{"formula": "BST 50/50", "sg": "Pmm2", "case": "m/n superlattice, m = 1, n = 1", "lab value": "Ba0.5Sr0.5TiO3 (alloy, Pm-3m): optical gap 3.05 eV (film, spin-coated at 5500 rpm on Si, annealed at 850 C, Tauc plot from reflectance)", "xc": "DFT (PBE)", "calculated bandgap energy [eV]": 1.9}
{"formula": "Zr-Ta-Mo compound ZrTaMo", "sg": "Cmmm", "case": "m/n superlattice, m = 1, n = 1", "xc": "DFT (PBE)", "mean atomic volume [Å3/atom]": 19}
{"formula": "sodium lithium telluride NaLiTe₂", "sg": "P3m1", "xc": "DFT (PBEsol)", "formation enthalpy [eV per atom]": -0.6}
{"formula": "TiNbTaCN₂", "sg": "P1", "case": "m/n superlattice, m = 2, n = 2", "xc": "PET-OMAD-S (machine-learned potential)", "mean atomic volume [Å3/atom]": 11}
{"formula": "magnesium mercury telluride MgHgTe₂", "sg": "P3m1", "xc": "DFT (PBEsol)", "remark": "doubtful: the gap is so narrow that the bands may be inverted", "electron band mass [mₑ]": 0.04}
{"formula": "Ga2AlInAs2Sb2", "sg": "Pm", "case": "3 + 3 superlattice", "xc": "PET-OMAD-S (machine-learned potential)", "mean atomic volume [Å3/atom]": 27}
{"formula": "CuPt-ordered GaInSb₂", "xc": "PBE+D3(BJ)", "mean atomic volume [Å3/atom]": 32}
{"formula": "Fe-Pt-Ni compound FePtNi₂", "sg": "P2/m", "xc": "EAM (force field)", "mean atomic volume [Å3/atom]": 12}
{"formula": "B₄N₂AsP", "sg": "R3m", "case": "m/n superlattice, m = 2, n = 2", "xc": "DFT (PBE)", "formation enthalpy [eV per atom]": 0.0}
{"formula": "HgGeSe₂", "case": "atomically thin sheet, double layer, interlayer rotation 180°, Se–Se eclipsed across the interface", "xc": "HSE06 hybrid DFT", "remark": "doubtful: the smearing may have much effect on the result", "calculated smallest valence-to-conduction band gap at the same k-point [eV]": 0.319}
{"formula": "CrMoN2", "sg": "P63/mmc", "xc": "DFT (PBE)", "N(E) within ~0.4 eV of E_F [states/eV per atom]": 0.600}
{"formula": "CdSiSeTe2", "case": "sheet", "xc": "DFT (PBE)", "remark": "doubtful", "N(E) within ~0.2 eV of E_F [states/eV per atom]": 0.373}